Computed values

We ran GGA-PBEsol on HfTa3Se8 (space group Pmmm) and found that its N(E) within ~0.4 eV of EF is 0.480 states/eV per atom.
We ran DFT-LDA on TiSi2 (space group C2/c) and found that its N(E) within ~0.4 eV of EF is 0.285 states/eV per atom.
When a neutral Ge vacancy (site 2 of 3) in Si2CGe (space group Cm) (24-atom cell) is calculated with optB88-vdW, the N(E) within ~0.4 eV of EF is 0.138 states/eV per atom.
We ran DFT-LDA on a neutral Si vacancy (site 2 of 2) in MoSiC2 (space group P3m1) (32-atom cell) and found that its N(E) within ~0.4 eV of EF is 0.441 states/eV per atom.
When Zn substituting for Al in Ti3Nb3Al2C4 (space group P-3m1) (25% Zn) is calculated with GGA-PBEsol, the N(E) within ~0.4 eV of EF is 0.369 states/eV per atom.
We ran r2SCAN+D3(BJ) on substitutional I on the Se site (site 2 of 4) in MoTaSe4 (space group P-3m1) (1 in 24) and found that its N(E) within ~0.4 eV of EF is 0.304 states/eV per atom.
When AgMg (space group R-3m) is calculated with r²SCAN, the N(E) within ~0.4 eV of EF is 0.290 states/eV per atom.
We ran r²SCAN on substitutional Sb on the Pb site in PbSi5 (space group P3m1) (1 in 4) and found that its N(E) within ~0.4 eV of EF is 0.162 states/eV per atom.
We ran GGA-PBE on substitutional Cu on the Ni site in NiCo2Si6 (space group I4/mmm) (1 in 5) and found that its N(E) within ~0.4 eV of EF is 0.233 states/eV per atom.
When substitutional Sb on the Te site in marcasite iron ditelluride (1 in 16) is calculated with GGA-PBEsol, the N(E) within ~0.4 eV of EF is 0.381 states/eV per atom.
When a neutral O vacancy in Os2CsO6 (space group I4_1/amd) (36-atom cell) is calculated with GGA-PBEsol, the N(E) within ~0.4 eV of EF is 0.547 states/eV per atom.
We ran GGA-PBE on CdAg4MgLi2 (space group R-3m) and found that its N(E) within ~0.4 eV of EF is 0.320 states/eV per atom.
We ran GGA-PBEsol on substitutional Nb on the Mo site (site 2 of 2) in Mo3W4N7 (space group P-6m2) (16.7% Nb) and found that its N(E) within ~0.4 eV of EF is 0.502 states/eV per atom.
When substitutional Sc on the Zr site in MgCu2-type V2Zr (1 in 8) is calculated with r²SCAN, the N(E) within ~0.4 eV of EF is 1.913 states/eV per atom.
We ran GGA-PBEsol on Ag2Na (space group Fd-3m) and found that its N(E) within ~0.4 eV of EF is 0.277 states/eV per atom.
When substitutional Si on the Al site (next to 8 Al and 4 Ta) in Al5Ta3 (space group P4/mmm) (10% Si) is calculated with SCAN, the N(E) within ~0.4 eV of EF is 0.442 states/eV per atom.
When S substituting for N in Ti2InN (space group P63/mmc) (1 in 8) is calculated with GGA-PBEsol, the N(E) within ~0.4 eV of EF is 0.540 states/eV per atom.
When Mg2MnB6 (space group C2/m) is calculated with DFT-LDA, the N(E) within ~0.4 eV of EF is 0.299 states/eV per atom, the spin polarization around the Fermi energy is 6.65 % and the maximum spin magnetic moment on a single atom is 2.854 μB.
We ran DFT-LDA on TaMo2NbS8 (space group P-6m2) and found that its N(E) within ~0.4 eV of EF is 0.348 states/eV per atom.
We ran GGA-PBE on CaCuP (space group P63/mmc) (remark: doubtful) and found that its N(E) within ~0.4 eV of EF is 0.120 states/eV per atom.
We ran DFT-LDA on CoNi4Al2Si3 (space group Amm2) and found that its N(E) within ~0.4 eV of EF is 0.382 states/eV per atom.
When zirconium diarsenide (ZrAs2) (space group Pnma) is calculated with WC, the N(E) within ~0.4 eV of EF is 0.193 states/eV per atom.
We ran GGA-PBEsol on a neutral native Si interstitial in WSiC2 (space group P6_3mc) (32-atom cell) and found that its N(E) within ~0.4 eV of EF is 0.354 states/eV per atom.
We ran GGA-PBEsol on silver (Ag) and found that its N(E) within ~0.4 eV of EF is 0.303 states/eV per atom.
When a 2D form of TiSSe is calculated with rev-vdW-DF2, the N(E) within ~0.4 eV of EF is 0.244 states/eV per atom.
We ran DFT-LDA on neutral Fe on the Sn site in SnFe3 (space group Fm-3m) (32-atom cell) and found that its N(E) within ~0.4 eV of EF is 0.981 states/eV per atom, its spin polarization around the Fermi energy is -24.97 %, its net spin magnetization integrated over the cell is 49.96 μB and its maximum spin magnetic moment on a single atom is 2.545 μB.
We ran r²SCAN on NiPtIr2Si4 (space group Pm) and found that its N(E) within ~0.4 eV of EF is 0.206 states/eV per atom.
When neutral Ta on the Nb site in Nb2Ta3C5 (space group C2/m) (30-atom cell) is calculated with DFT-LDA, the N(E) within ~0.4 eV of EF is 0.328 states/eV per atom.
We ran GGA-PBE on CSi3 (space group P-4m2) and found that its N(E) within ~0.4 eV of EF is 0.102 states/eV per atom.
We ran GGA-PBEsol on Zr3Cu2Au2Pb2 (space group Amm2) and found that its N(E) within ~0.4 eV of EF is 0.489 states/eV per atom.
We ran WC on a 2D form of SnHfS4 and found that its N(E) within ~0.4 eV of EF is 0.086 states/eV per atom.
When NbTaS4 (space group P-3m1) is calculated with DFT-LDA, the N(E) within ~0.4 eV of EF is 0.473 states/eV per atom.